First-principles data

According to hybrid DFT (HSE06), a (101̄0)-oriented LaAg₃Zn₂ surface (space group P6₃/mmc) (3.9 Å slab) has a theoretical band gap Eg of 0.00 eV.
At the DFT (PBEsol) level, a (112̄0)-oriented Zr₂VC surface (space group P6₃/mmc) (6.4 Å slab) shows a surface formation energy of 1.72 J m-2.
According to DFT (r2SCAN), Li₃Ag₆Au₂ (space group C2/m) has a density ρ of 9.711 g/cm³, an average distance from each atom to its closest neighbor of 2.816 angstrom, a cell parameter a of 8.963 angstrom, a b-axis length of 4.079 angstrom, a lattice parameter c of 10.30 angstrom and a conventional unit cell angle β of 105.3 degrees.
According to r2SCAN+D4, a neutral F vacancy (site 4 of 4) in GaF3 (space group Cmcm) (24-atom cell) has a net μ_spin per cell of 1 μB and a maximum atom-resolved spin moment of 0.155 μB.
At the r2SCAN+rVV10 level, a neutral Mo vacancy (next to 2 S and 4 Se) in NbMo3S3Se5 (space group Cm) (24-atom cell) shows a D(E) averaged from about 0.4 eV below to about 0.4 eV above EF of 0.452 states/eV per atom.
At the DFT (r2SCAN) level, substitutional manganese on the copper site in stannite-type Cu₂CdSnTe₄ (Mn doping level: 25%) shows a cell parameter a of 6.325 angstrom, a lattice parameter c of 12.57 angstrom, a ⟨dNN⟩ (dopant site, 4-fold coordination) of 2.720 angstrom and a lattice volume change on a per-atom basis of 3.895 %.
At the DFT (PBEsol) level, NiHf (space group P31m) shows a volume of 15.4 Å^3/atom.
At the hybrid DFT (HSE06) level, the (100) surface of GaB4As5 (space group Imm2) (3.5 Å film) shows an ionization potential (IP) of 5.89 eV.
According to hybrid DFT (HSE06), Na4Cd4AsP3 (space group P-43m) has a volume of 22.1 Å^3/atom.
At the DFT (PBEsol) level, the (101) surface of ScCuOS (space group P4/nmm) (16.5 Å film) shows an ionization potential (IP) of 4.44 eV.
According to WC, a (110)-oriented WRh surface (space group P4/mmm) (7.7 Å slab) has an electron work function of 4.40 eV.
According to LDA (VWN), ordered Mg₀.₂₅Cd₀.₇₅Te (space group P4̄3m) has a theoretical band gap Eg of 0.84 eV.
According to SOGGA11, Cu₂NiIn (space group P4/nmm) has a D(E) averaged from about 0.4 eV below to about 0.4 eV above EF of 0.435 states/eV per atom.
According to DFT (r2SCAN), substitutional tungsten on the tantalum site (site 2 of 2) in LaLuTa₂O₈ (space group P2) (1 of 4 replaced) has a net μ_spin per cell of 1 μB and a maximum atom-resolved spin moment of 0.694 μB.
According to DFT (r2SCAN), substitutional fluorine on the oxygen site (next to 2 Pt and 1 Ti) in TiPtO₄ (space group I4₁md) (1 of 24 replaced) has a cell parameter a of 6.524 angstrom, a lattice parameter c of 6.101 angstrom, a ⟨dNN⟩ (dopant site, 3-fold coordination) of 2.125 angstrom and a lattice volume change on a per-atom basis of 1.087 %.
At the GW (G0W0 from PBEsol) level, ordered PtSnMo₀.₅W₀.₅S₆ (space group C2) shows a theoretical band gap Eg of 0.53 eV.